compound  space group  system  method  result
trigonal Cs₃YAs₂O₆  P3̄m1  -  r²SCAN  total magnetic moment per atom 0.0 μ_B/atom
LuSc4N5  R-3m  (0001) surface  r²SCAN  E_surf 3.3 J/m^2
trigonal LiTiON  P3̄m1  -  HSE06  calculated electronic band gap 2.1 eV
4H-SiC, doped with 10^17.6 cm⁻³ Al, grown at 1200 °C with anion share 1  -  -  HSE06 defect energies in mass action  log10 of the hole concentration in cm⁻³ 16.78; supersaturation Δμ -0.547 eV